Simulation summary

When ScInAlGaO6 (R3, rhombohedral) is calculated with LDA, the average electron effective mass is 0.34 m0.

We ran LDA on Cs2Pb2BrCl5 (I4/mmm, tetragonal) and found that its average electron effective mass is 0.22 m0.

We ran AM05 on Ga4Al2P3N3 (C222, orthorhombic) and found that its average electron effective mass is 0.16 m0.

When MgGeCSe (Pmm2, orthorhombic) is calculated with BLYP (remark: doubtful), the average electron effective mass is 0.38 m0.